formula & space group & case & theory & remark & result \\
\hline
3C-silicon carbide & - & $\mathrm{C_{Si}}$ center, 3C polytype, charge 0, Td symmetry, local vibrational mode: the highest of 2, mostly of atoms other than the defect's C, in a phonon gap & HSE06 at r2SCAN's lattice & its lab check passed, but had no case like this & harmonic frequency 728 cm⁻¹ \\
amorphous InGaZnO$_4$ & - & O atom (bonded to 1 In, 1 Ga and 1 Zn; 2.82 Å from the defect) at an O vacancy (charge 0; the missing O was bonded to 2 In and 1 Zn; nearest metals In at 1.8 Å, In at 1.8 Å, Zn at 2.9 Å, Zn at 3.4 Å and Ga at 3.6 Å) & r2SCAN meta-GGA & not checked against measurements; a learned potential made the glass; with the core hole its sign may differ & initial-state O 1s core-level binding energy shift relative to the O average in the defect-free film -0.51 eV; initial-state O 1s core-level binding energy shift relative to the same atom in the defect-free structure 0.02 eV \\
L21 Ni$_2$TaGa & - & r2SCAN structure & r2SCAN meta-GGA & the lattice has imaginary phonons at 295 K in one or more functionals & Sharvin conductance per unit area through the (001) plane 0.585 ×10¹⁵ S/m²; Sharvin conductance per unit area through the (110) plane 0.608 ×10¹⁵ S/m²; Sharvin conductance per unit area through the (111) plane 0.634 ×10¹⁵ S/m² \\
amorphous In-Ga-Zn oxide (In:Ga:Zn = 2:1:2) & - & Ga atom (neighbours O at 1.80, 1.81, 1.86 and 1.86 Å; nearest metal Ga at 3.12 Å), defect-free, quenched sample 1 & HSE06 ΔSCF on r2SCAN geometries & not checked against measurements; a learned potential made the glass & Ga 2p XPS binding energy shift vs. the mean over Ga atoms in the defect-free film -0.30 eV \\
amorphous HfO2 with 6.7 OH per nm² & - & reaction O-H* + Hf(MeCp)2Me(OMe) → O-Hf(MeCp)2(OMe)* + CH4 (Hf(MeCp)2Me(OMe) = methoxo(methyl)bis(methylcyclopentadienyl)hafnium) at a full inhibitor layer of trimethoxy(propyl)silane (bound by Si(nPr)(OMe)3 + H* → SiC5H13O2* + CH4O; 2.5 per nm²), less one molecule per cell,, 1.19 nm² cell & ωB97M-V//r2SCAN+rVV10 & not checked against measurements; one patch of a glass that a learned potential made & ΔE$_{rxn}$ (separated reactants → adsorbed products) -1.45 eV; reaction energy including product desorption, relative to the separated reactants -1.46 eV \\
β-gallium(III) oxide & - & $\mathrm{V_{Ga}}$–$\mathrm{Ge_{Ga}}$ center, charge -1, spin 1/2, on the Ga site with 4 O at a mean 1.84 Å and the Ga site with 4 O at a mean 1.84 Å, about Cs symmetry, nucleus: Ga with 4 O at 1.84 Å, 4.23 Å from the atom with the most spin & PBEsol on HSE06 geometries & this charge is never the stable one & ⁶⁹Ga nuclear quadrupole coupling eQV_zz/h 17.5 MHz; integrated spin magnetization in the atom's Voronoi volume 0.003 electrons \\
alpha-quartz SiO2 & P3221 & vacancy of O, charge -1, spin 1/2, about C1 symmetry, nucleus: O with 2 Si at 1.61 to 1.63 Å, 4.23 Å from the atom with the most spin & HSE06 hybrid DFT & a lower, rearranged state exists & smallest-magnitude principal value of the ¹⁷O hyperfine tensor -4.37 MHz; ¹⁷O A-tensor eigenvalue of intermediate magnitude -4.46 MHz; ¹⁷O principal hyperfine coupling constant (largest in magnitude) -6.89 MHz; core contribution to the ¹⁷O Fermi contact term 0.51 MHz \\
the gas-phase dissociation SiMe2(tBu)⁺ → SiMe2⁺ + tBu & - & - & ωB97M-V//ωB97X-D3(BJ) & not checked against measurements & dissociation energy at 0 K 3.99 eV \\
clean Rh(111) surface & - & O atom (in C5O5W; bonded to C and W) of the adsorbed product of the step W(CO)5* → W(CO)4* + CO* (earlier: W(CO)6 dissociates at its bond to CO), coverage 1.01 per nm² & r2SCAN ΔSCF on r2SCAN+rVV10 geometries & its lab check passed, but had no case like this; the product may have lower forms & O 1s BE (vs. E$_F$, one-point calibration to experiment) 530.80 eV \\
wurtzite AlN with 16.7% Ca and 8.33% V on the cation sublattice & - & stress-free, one quasi-random Al36Ca8V4N48 cell & DFT (PBEsol) & the same calculation in r2SCAN+rVV10 missed its lab check & k_t² 8.7 % \\
non-crystalline In–Ga–Zn oxide with [In]:[Ga]:[Zn] = 1:3:2 & - & O atom (bonded to 1 In and 2 Ga at 1.85 to 2.21 Å), defect-free, quenched sample 2 & r2SCAN meta-GGA & such values missed their lab check; a learned potential made the glass & ¹⁷O C_Q 5.37 MHz; η$_Q$ 0.20 \\
decomposition of the HCl adsorbate to Cl and H adatoms on aluminum-terminated Al$_3$Ti(110) & - & - & harmonic transition-state theory on optB88-vdW//rev-vdW-DF2 & the same calculation in rev-vdW-DF2 missed its lab check on barriers & log10 of the rate constant of the forward reaction in s⁻¹ at 200 °C 10.7; log10 of the rate constant of the forward reaction in s⁻¹ at 300 °C 10.9; log10 of the rate constant of the forward reaction in s⁻¹ at 400 °C 11.0; log10 k$_b$ (s⁻¹ per site, unit coverages) at 300 °C 0.6; log10 of the reactive sticking probability at 300 °C -0.6 \\
hydroxylated anatase TiO2(001), with 4.7 terminal OH per nm² & - & reaction O-Ti(NMe2)3* + H2O → O-Ti(NMe2)2(OH)* + HNMe2 (co-reactant's ligand exchange; following O-H* + Ti(NMe2)4 → O-Ti(NMe2)3* + HNMe2; the grafted Ti is bonded to one O of the surface), 1.28 nm² cell & r2SCAN+rVV10 & - & R(H-N) in the transition-state geometry, new bond 1.41 Å; R(Ti-O) in the transition-state geometry, new bond 2.22 Å; TS bond length of the O–H bond that is cleaved 1.12 Å; TS bond length of the Ti–N bond that is cleaved 2.05 Å; minimum possible magnitude of the imaginary frequency at the saddle point 589 cm⁻¹ \\
SrRuO$_3$/t-BaTiO$_3$ (P4mm)/SrRuO$_3$ (001) junction with RuO$_2$-terminated electrodes at zero bias (short circuit) & - & 17 cation planes thick, ending in BaO, cubic perovskite SrRuO3 strained to fit the film, abrupt single-domain model, with Ca in place of all the outermost cations at its top interface & PBEsol on r2SCAN+rVV10 geometries & not checked against measurements; sensitive to spin; a band edge may be pinned at the Fermi level; a band edge is near the Fermi level in r2SCAN+rVV10, so carriers may spill into the film; such voltages were far off in lab checks, mostly with the wrong sign & V$_{built}$-in (top-electrode minus bottom-electrode electron barrier, zero electric displacement) 0.05 V \\
the reaction Ir(MeCp)(cod)* → Ir(cyclo[CCH2CH2CHCHCH2CH2CH])(MeCp)* + H* on Ir(111) & - & cod: 1,5-cyclooctadiene & harmonic transition-state theory on rev-vdW-DF2 & this method missed its lab check on barriers; no saddle was found on the path & log10 of the rate constant of the forward reaction in s⁻¹ at 200 °C 10.0; log10 of the rate constant of the forward reaction in s⁻¹ at 300 °C 10.4; log10 of the rate constant of the forward reaction in s⁻¹ at 400 °C 10.7; log10 k$_b$ (s⁻¹ per site, unit coverages) at 300 °C -11.8; log10 of the reactive sticking probability at 300 °C 0.0 \\
gas-phase DI channel e⁻ + HOF → 2e⁻ + OH⁺ + F & - & - & CCSD(T)//ωB97X-D3(BJ) & not checked against measurements & thermodynamic threshold energy at 0 K 14.92 eV \\
gas-phase dissociative electron attachment e⁻ + GeMe2(SiH3) → GeMe2 + SiH3⁻ & - & - & PBE0-D3(BJ)//ωB97X-D3(BJ) & not checked against measurements; a structure keeps a stray imaginary mode & thermodynamic threshold energy at 0 K 0.69 eV \\
amorphous Ga-Zn oxide (Ga:Zn = 1:1) & - & O atom (bonded to 1 Ga and 2 Zn; 2.84 Å from the defect) at an O vacancy holding one H (charge -1; as H on metal; the missing O was bonded to 3 Ga; nearest metals Ga at 1.8 Å, Ga at 1.9 Å, Ga at 2.3 Å, Zn at 3.1 Å and Zn at 3.2 Å) & HSE06 on r2SCAN geometries & such values missed their lab check; a learned potential made the glass; metals trap two of the electrons, and in HSE06 such forms are almost never as stable as charge +1 & ¹⁷O C_Q 4.44 MHz \\
an isolated pair of neutral Br and Pt atoms & - & lowest electronic state found, classical scattering by the repulsive part of the potential, by centre-of-mass energy & scalar-relativistic PBE0 & not checked against measurements & momentum-transfer cross section at 100 eV 4.84 Å²; momentum-transfer cross section at 300 eV 3.21 Å²; momentum-transfer cross section at 1000 eV 1.84 Å²; momentum-transfer cross section at 3000 eV 1.02 Å² \\
gas-phase reaction Sb(SiH3)3 → Sb(SiH3)2 + SiH3 & - & - & a collision-limit estimate on CCSD(T)//PBE0-D3(BJ) & not checked against measurements & log₁₀ of the upper-bound high-pressure-limit rate coefficient in s⁻¹ at 200 °C -8.8; log₁₀ of the upper-bound high-pressure-limit rate coefficient in s⁻¹ at 300 °C -4.0; log₁₀ of the upper-bound high-pressure-limit rate coefficient in s⁻¹ at 400 °C -0.7 \\
SiBr$_2$ on Si-terminated Mo$_5$Si$_3$(110) & - & - & rev-vdW-DF2 & - & ΔZPE_ads 0.04 eV; total net Bader charge summed over the adsorbate atoms -0.28 e; work function change upon adsorption at one adsorbate per 1.01 nm² 0.49 eV; top harmonic vibrational frequency of the adsorbed species 429 cm⁻¹ \\
amorphous Si$_3$N$_4$ with 4.3 NH$_2$ and 4.3 NH per 100 Å² of surface & - & reaction [C2H3O2]* + Ru(EtCp)(dmpd) → dmpd* + [C2H3O2]Ru(EtCp) (Ru(EtCp)(dmpd) = (2,4-dimethylpentadienyl)(ethylcyclopentadienyl)ruthenium) at a full inhibitor layer of acetic acid (bound by AcOH + NH2* → C2H3O2* + NH3; 4.3 per nm²), less one molecule per cell,, 1.16 nm² cell & rev-vdW-DF2//r2SCAN+rVV10 & not checked against measurements; from a constrained structure, not a true saddle; its edge-sharing tetrahedra may be unusually reactive; one patch of a glass that a learned potential made; the slab has a lower form & E$_{TS}$ relative to the separated reactants 4.06 eV; E$_a$ from the adsorbed state 4.97 eV \\
wurtzite AlN with Sc on 41.7% of the cation sites & - & (0001) film at -2% biaxial strain, one quasi-random Al28Sc20N48 cell, lowest unconstrained path found for polarization reversal in 48 formula units & DFT (PBEsol) & not checked against measurements & ΔE$_{sw}$ (switching barrier) 62.1 meV per formula unit \\
clean NiAl(110) & - & reaction Hf(NMe2)4 → Hf(NMe2)3* + NMe2* (Hf(NMe2)4 = tetrakis(dimethylamido)hafnium) at a full inhibitor layer of aniline (bound by aniline → C6H6N* + ½ H2; 4.3 per nm²), less one molecule per cell,, 0.92 nm² cell & optB88-vdW//r2SCAN+rVV10 & not checked against measurements; a structure isn't fully relaxed; a surface atom is drawn up, over an unknown barrier; crowded by its periodic images; from a constrained structure, not a true saddle & E$_a$ from the adsorbed state 2.62 eV \\
indium phosphide (InP) & - & $\mathrm{W_{In}}$ center, charge +1, 2 unpaired electrons, no free-carrier scattering, 1e20 defects/cm³ & r2SCAN + T-matrix and Boltzmann transport & this method missed its lab check on dopants that give free carriers; leaves out scattering by the defect's spin or reorientation & lattice thermal conductivity κ$_L$ at 300 K in the mass-only approximation for defect scattering 33.6 W/m·K \\
gallium antimonide (GaSb) & F$\bar{4}$3m & Te_Sb at the ISF on the (111) plane, charge +1 & PBEsol on r2SCAN geometries & not checked against measurements & dopant segregation energy at the site closest to the fault plane, taken from the side of the polar fault with the lower dopant energy, negative values meaning segregation is favored -0.026 eV \\
the reaction HCOOH* → CHOH* + O* on Ru(0001) precovered with 1.3 (EtCp) per nm² & - & 1.59 nm² cell & harmonic transition-state theory on optB88-vdW//rev-vdW-DF2 & the same calculation in rev-vdW-DF2 missed its lab check on clean surfaces' barriers; any barrier to entering the layer is left out & log10(reaction probability per collision from the gas) at 300 °C, site blocking by the layer ignored -3.0 \\
amorphous InZnO_x (In/Zn = 1/5) & - & O atom (bonded to 1 In and 3 Zn at 1.97 to 2.15 Å), defect-free, quenched sample 2 & HSE06 on r2SCAN geometries & such values missed their lab check; a learned potential made the glass & ¹⁷O C_Q 2.83 MHz \\
adsorbed CH$_2$OH on Cu(111) & - & - & rev-vdW-DF2 & this method missed its lab check & energy of formation from CH$_4$(g), H$_2$O(g) and H$_2$(g) 1.86 eV \\
superlattice of alternating (111) layers of rock-salt SrO and BaO & - & 1 and 1 cation planes in turn, stress-free, space group R-3m, pseudocubic axes a ≤ b ≤ c, single domain at 0 K and fixed strain & DFT-LDA & not checked against measurements & minimum eigenvalue of the total (electronic + ionic) dielectric tensor 32.5; intermediate principal static dielectric constant 34.4; static dielectric constant κ along the highest-permittivity principal axis 34.4 \\
neutral P atom interacting with a neutral As atom in vacuum & - & lowest electronic state found, spin-unrestricted & scalar-relativistic r2SCAN & - & net number of unpaired electrons at 1.1 Å 0.00; net number of unpaired electrons at 1.2 Å 0.00; net number of unpaired electrons at 1.3 Å 0.00; net number of unpaired electrons at 1.4 Å 0.00; net number of unpaired electrons at 1.5 Å 0.00; net number of unpaired electrons at 1.6 Å 0.00 \\
initially clean Si(100)-p(2×2) with buckled dimers after adsorption of 5.1 H atoms per nm² & - & reaction 1/2 H2(g) → H(surface), 1.18 nm² cell & HSE06//r2SCAN+rVV10 & r2SCAN+rVV10 missed its lab check on metals & mean ΔE$_{rxn}$ from zero up to this coverage -1.08 eV; average reaction energy from 3.4 per nm² to this coverage -1.09 eV \\